Simulation summary

pyrrole adsorbed on dried amorphous SiO2, with strained, exposed Si and 1.4 free OH per nm² (coverage 0.69 per nm², intact) was studied in rev-vdW-DF2//r2SCAN+rVV10 (remark: the same calculation in r2SCAN+rVV10 missed its lab check; one small patch, and a learned potential made the glass; the surface is metastable, as it has a lower form), where its adsorption energy (negative if bound) equals -0.84 eV.

Within r2SCAN, an O atom (bonded to 3 Ga; 2.91 Å from the defect) at an O vacancy (charge +2; the missing O was bonded to 3 Ga; nearest metals Ga at 2.3 Å, Ga at 2.6 Å, Ga at 2.8 Å, Ga at 2.8 Å and Zn at 2.9 Å) in amorphous oxide with a metal composition of In:Ga:Zn = 1:3:2 (remark: not checked against measurements; a learned potential made the glass; without the cell's charged background, about 0.2 eV higher per unit of positive charge; with the core hole its sign may differ) is found to have an initial-state O 1s binding-energy shift (relative to its element's mean in the defect-free film) of 0.30 eV and an initial-state O 1s binding-energy shift (relative to the same atom without the defect) of -0.06 eV.

Within LAK on r2SCAN geometries, an In atom (bonded to 5 O and 1 H; to 6 O without the defect; 2.18 Å from the defect) at an O vacancy holding two H (charge +2; as one H on metal and a hydroxyl; the missing O was bonded to 3 In and 1 Zn; nearest metals In at 2.0 Å, In at 2.3 Å, In at 2.4 Å, Zn at 2.4 Å and Zn at 3.0 Å) in amorphous InGaZnO4 (remark: such values missed their lab check, which had only other elements; a learned potential made the glass) is found to have a quadrupole coupling C_Q of ¹¹⁵In of 199 MHz.

Within r2SCAN+rVV10, polar orthorhombic (Pca21) ZrO2 with Ti on 6.25% of the cation sites ((111) film at +1% biaxial strain, one quasi-random Zr30Ti2O64 cell) is found to have a mean Bader charge of Ti of 2.35 e, a mean Bader charge of Zr of 2.69 e and a mean Bader charge of O of -1.34 e.

the gas-phase reaction Hf(SiMe3)(OMe)3 → Hf(OMe)3 + SiMe3 was studied in r2SCAN-D4//PBE0-D3(BJ) (remark: not checked against measurements), where its bond dissociation enthalpy at 298 K equals 241.6 kJ/mol.

Ni-for-Mo substitution in a freestanding 2H-phase MoTe2 monolayer was studied in dielectric-dependent range-separated hybrid r2SCAN (remark: such values missed their lab check), where its transition level above valence band (0/-1) equals 1.12 eV, its transition level below conduction band (0/-1) equals 0.78 eV and its transition level relative to the vacuum level (0/-1) equals -4.28 eV.

Within r2SCAN, IrSc2 in No. 227 (r2SCAN structure) is found to have a mean Fermi velocity of 1.28 ×10⁵ m/s.

Within r2SCAN ΔSCF on r2SCAN+rVV10 geometries, a Cl atom (in Cl3Ge; bonded to Ge, and to Al of the surface; one of 2 alike) of reacted GeCl4 (split into Cl3Ge (on Al and Ni) and Cl (on Al and Ni)) on clean (110)-oriented NiAl surface (coverage 1.08 per nm²) (remark: its lab check passed, but had no case like this; other products may be lower) is found to have a core-level Cl 2p3/2 binding energy (from the Fermi level, calibrated to one measured line) of 198.72 eV.

Within one-shot HSE06 on r2SCAN+rVV10 orbitals and geometries, a freestanding (111)-oriented Hf0.5Zr0.5O2 thin film 8 cation layers thick, cut from the ferroelectric orthorhombic Pca2_1 phase (polar axis c, Hf and Zr in alternate planes, with 1 × (OH⁻ added on the positive face and H⁺ added on the negative face) per 45 Å² cell) (remark: not checked against measurements) is found to have a surface energy (mean of both faces, relative to the crystal and free H2O at 0 K) of 0.95 J/m2, an energy relative to the bulk monoclinic (P21/c) phase and free H2O at 0 K of 234.5 meV per cation, an energy of the crystal that it was cut from relative to the bulk monoclinic (P21/c) phase of 66.1 meV per cation and an energy change from the bare film (per pair of charges put on the faces, taking up H2O, negative if favorable) of -2.397 eV.

interstitial H near the interface of pseudomorphic Al0.25Ga0.75N on GaN(0001) (2.5 Å into the GaN from interface 2, the N face, (000-1), of GaN against Al0.25Ga0.75N, bonded to 1 N at charge +1, bonded to 3 Ga at charge -1) was studied in HSE06 (remark: one site in one model), where its net spin moment (charge state -1) equals 0.00 μB, its length of the H atom's shortest bond, to Ga (charge state -1) equals 1.825 Å and its intrinsic atomic orbital (IAO) charge of the H atom (charge state -1) equals -0.25 e.

Within r2SCAN+rVV10, the reaction La* + 3 Cl* + PMe3(g) → La vacancy + LaCl3(PMe3)(g) at a top La atom (originally bonded to 8 Cl) on (10-10) surface of LaCl3 (1.96 nm² cell) (remark: not checked against measurements) is found to have an overall reaction energy per atom removed of 3.65 eV.

Within rev-vdW-DF2, SiI3 on Cu(111) (remark: some starts fell apart, so it may be short-lived) is found to have a net Bader charge on the adsorbate of -0.16 e, a work function change on adsorption (one adsorbate per 0.9 nm²) of -0.25 eV and a highest harmonic wavenumber of the adsorbate of 273 cm-1.

An In atom (bonded to 5 O at 2.11 to 2.27 Å) in amorphous oxide with a metal composition of In:Ga:Zn = 2:1:1 (defect-free, quenched sample 5) was studied in r2SCAN with semicore states (remark: such values missed their lab check, which had only other elements; a learned potential made the glass), where its quadrupole coupling C_Q of ¹¹⁵In equals 272 MHz.

Within B2GP-PLYP-D3(BJ)//ωB97X-D3(BJ), the gas-phase dissociative ionization e⁻ + SnCl2(thf) → SnCl2⁺ + THF + 2 e⁻ (thf: tetrahydrofuran) (remark: not checked against measurements) is found to have a thermochemical threshold energy at 0 K of 10.90 eV.

Within r2SCAN, an O atom (bonded to 3 Ga; 3.89 Å from the defect) at interstitial H (charge -1; as a hydroxyl; nearest metals Ga at 2.5 Å, Ga at 2.5 Å, Zn at 2.9 Å, Ga at 3.0 Å and Ga at 3.2 Å) in amorphous Ga-Zn oxide (Ga:Zn = 2:1) (remark: not checked against measurements; a learned potential made the glass; metals trap two of the electrons, and in HSE06 such forms are almost never as stable as charge +1; includes a lasting rearrangement of the glass; without the cell's charged background, about 0.2 eV higher per unit of positive charge; with the core hole its sign may differ) is found to have an initial-state O 1s binding-energy shift (relative to its element's mean in the defect-free film) of 0.58 eV and an initial-state O 1s binding-energy shift (relative to the same atom without the defect) of 0.01 eV.

Within r2SCAN, [1-100] symmetric tilt grain boundary with (11-22) boundary plane in hcp Ti (remark: r2SCAN puts another bulk phase lower; may depend on the cell's size; the boundary is a wide layer) is found to have a shortest Ti-Ti distance of 2.74 Å.

free-standing SnO monolayer with Ge at the Sn site was studied in r2SCAN+rVV10+SOC (remark: such values missed their lab check), where its transition level above valence band (0/-1) equals 3.29 eV, its transition level below conduction band (0/-1) equals 0.12 eV and its transition level relative to the vacuum level (0/-1) equals -2.57 eV.

Within r2SCAN+rVV10+SOC, a vanadium-for-zirconium substitution in an isolated 1T-phase ZrS2 monolayer (remark: one charge is never the lowest in HSE06 (negative U); such values missed their lab check) is found to have a transition level above valence band (+2/+1) of -0.53 eV, a transition level below conduction band (+2/+1) of 2.03 eV, a transition level relative to the vacuum level (+2/+1) of -7.29 eV, a transition level above valence band (+1/0) of 0.15 eV, a transition level below conduction band (+1/0) of 1.34 eV and a transition level relative to the vacuum level (+1/0) of -6.60 eV.

Within r2SCAN+rVV10, a polar tetragonal (P4mm) PbTiO3(001) slab between the (001) faces of two short-circuited platinum electrodes (17 cation planes thick, ending in PbO, fcc Pt strained to fit the film, single domain, with Ba in place of all the outermost cations at its top interface, polarized away from the top interface, at the interface that the polarization points toward) (remark: not checked against measurements; an interface reacted) is found to have a distance from the film's outermost cations to the electrode's first plane of 2.68 Å, a buckling of the electrode's first plane of 0.04 Å, a Bader charge of the nearer half of the electrode of -2.04 e/nm², a mean Bader charge of the film's outermost O of -1.16 e and a greatest height of the film's O beyond its outermost cations of -0.44 Å.

A manganese substitutional on tin (MnSn) in rutile tin dioxide in No. 136 (in its lowest form at each charge) was studied in r2SCAN (remark: one charge would lose its carrier to a band; not checked against measurements), where its transition level above valence band (+1/0) equals -0.14 eV, its pressure coefficient of the transition level's height above the valence band (+1/0) equals -2 meV/GPa and its pressure coefficient of the transition level's depth below the conduction band (+1/0) equals 55 meV/GPa.

An O atom (bonded to 1 In, 1 Ga and 2 Zn at 1.97 to 2.20 Å) in amorphous oxide with a metal composition of In:Ga:Zn = 2:2:1 (defect-free, quenched sample 4) was studied in r2SCAN with semicore states (remark: such values missed their lab check; a learned potential made the glass), where its quadrupole coupling C_Q of ¹⁷O equals 1.77 MHz.

dissociative electron attachment to gas-phase GeF(OH) forming OH⁻ and GeF was studied in ωB97M-V//ωB97X-D3(BJ) (remark: not checked against measurements), where its thermochemical threshold energy at 0 K equals 2.90 eV.

Within rev-vdW-DF2, the reaction TiCpCl3* → Ti(cyclo[CCHCHCHCH])Cl3* + H* on Si-terminated C54-TiSi2(111) (remark: this method puts whole depositions too far uphill) is found to have a reaction energy (each species adsorbed separately) of -0.15 eV.

the gas-phase dissociative ionization e⁻ + Mo(tBu)Cl5 → MoCl5⁺ + tBu + 2 e⁻ was studied in B2GP-PLYP-D3(BJ)//ωB97X-D3(BJ) (remark: not checked against measurements; the neutral has a lower form), where its thermochemical threshold energy at 0 K equals 9.38 eV.